Q: What does r²SCAN + transition-state theory give for oxygen vacancy in amorphous indium–gallium–zinc oxide (In:Ga:Zn atomic ratio 10:1:1) (N = 177 atoms, sample 1) (remark: a learned potential made the glass; not checked against measurements; a lower path may be missing)?
A: The base-10 logarithm of the defect diffusivity in cm²/s at 100 °C in the +2 charge state is -21.8, the base-10 logarithm of the defect diffusivity in cm²/s at 200 °C in the +2 charge state is -17.4, the base-10 logarithm of the defect diffusivity in cm²/s at 300 °C in the +2 charge state is -14.5 and the base-10 logarithm of the defect diffusivity in cm²/s at 400 °C in the +2 charge state is -12.4.

Task: estimate the r²SCAN molecular dynamics result for the recoil ejection of Si from the surface of a-SiO2 with surface Si–CH3 groups (4.1 nm⁻²) (Si atom 5.60 Å below the topmost atom, with 4 Si-O bonds to the surface, 28.22 eV recoil along the outward surface normal, 1.45 nm² cell, 0 K, single trajectory) (remark: a learned potential made the glass).
Answer: silicon height increase Δh at 117.99 fs 6.50 angstrom and silicon height increase Δh at 135.99 fs 7.02 angstrom

Q: What does rev-vdW-DF2 on r²SCAN+rVV10 geometries give for the reaction Si-O + HCl → Si-Cl + H-O of one molecule with one Si-O bond in amorphous Si40O40N18C10H14 cell representing SiOCN with 11 at.% H (at one 1.63 Å bond selected for low transition-state and product energies, attacked Si coordinated by 4 O, leaving O by 2 Si, Si–O–Si angle 144°) (remark: barely checked against measurements; the glass is a bond-switching model; probably about 0.2 eV too low, to judge by coupled cluster on molecules)?
A: The relative TS energy ΔE_TS (w.r.t. the gas-phase reactant and guest-free glass) is 0.38 eV and the activation energy E_a from the lowest-energy pre-reaction state at the bond is 0.92 eV.

Q: What does r2SCAN give for hexagonal indium phosphide (P6_3mc) (hexagonal wurtzite, tensile loading parallel to [2-1-10], cell otherwise free to deform)?
A: The volume strain ε_V in tension at ε = 15% is 4.6 %, the volume strain ε_V in tension at ε = 17.5% is 4.7 %, the volume strain ε_V in tension at ε = 20% is 4.5 %, the volume strain ε_V in tension at ε = 22.5% is 4.2 %, the volume strain ε_V in tension at ε = 25% is 3.5 % and the volume strain ε_V in tension at ε = 27.5% is 2.2 %.